First-principles data

Formula & Symmetry & Method & Result \\
\hline
YMgNi2Ga2 & P-3m1 & DFT-r2SCAN & mean atomic volume 16.6 Å^3/atom \\
TiCuSi2 & P4/nmm & DFT-r2SCAN & bare Drude plasma energy 4.16 eV; lowest of the three principal unscreened plasma energies 3.71 eV; lowest bulk plasmon energy 18.94 eV; solar absorptance of an opaque sample 45 %; VLT (10 nm film) 22 %; hyperbolic window width 0.00 eV \\